* AcCaCsTe3 (Cmcm, #63): DFT (r2SCAN) total magnetic moment per atom 0.00 Bohr magnetons per atom
* D022-GaMn3, double counting: fixed, kelvin: 600: PBEsol+DMFT at 600 K with a fixed double counting magnetic-ion character at the poorer band edge in DMFT, set to 0 if gapless or if a wide band determines the gap 0.0 %
* alpha-GaGeTe: DFT (r2SCAN) electronic part of the relative permittivity at the r²SCAN level 10.51
* BMoS3 (P-3m1, #164): r2SCAN+rVV10 total magnetic moment per atom 0.00 Bohr magnetons per atom